Computed values

crystal  symmetry  system  theory  remark  result
Ca1 Li4 P2  R-3m  -  PET-MAD-S 1.6 (machine-learned potential)  -  compression modulus 45 GPa
In5 Pt2 Zr1  I4/mmm  -  PET-OMat-S (machine-learned potential)  -  ΔH_f -0.32 eV/atom
Ba1 O6 Pb2 Ti1  F-43m  -  DFT (r2SCAN)  doubtful: two programs disagree under PBEsol  harmonic mean of the directional hole effective masses 1.708 mₑ
Cs2BaCd2Se4  C2/m  -  vdW-DF-cx  -  electron effective mass 0.23 mₑ
B4 N1 P2 Sb1  P3m1  -  AM05  -  electronic DOS in a window of about ±0.2 eV centered on the Fermi energy 0.117 states/eV per atom
Fe5Ni6Al  Immm  -  DFT (PBEsol)  -  V/N 10.9 Å^3/atom
C2H6N4Se2  P21/c  at 1.5 GPa  DD-RSH-CAM  -  calculated E_g 2.89 eV
Cu1 Fe1 Ti3  Fmmm  -  SOGGA  -  electronic DOS in a window of about ±0.2 eV centered on the Fermi energy 1.110 states/eV per atom
Au1 Ga1 Se2  P42/m  -  hybrid DFT (HSE06)  -  calculated E_g 3.40 eV
S2 Se2 Sn5 Te1  R3m  +0.8% biaxial strain in the (10-10) plane  DFT (PBEsol)  -  E_strained − E_unstrained 0.859 meV per atom; average in-plane normal stress (+ tensile, − compressive) 0.677 GPa
NiSnN2  I-42d  -  vdW-DF-C09  -  V/N 12.9 Å^3/atom
Ge2 In2 Ti1 V3  P3m1  -  PBEsol+DMFT  -  calculated E_g 0.00 eV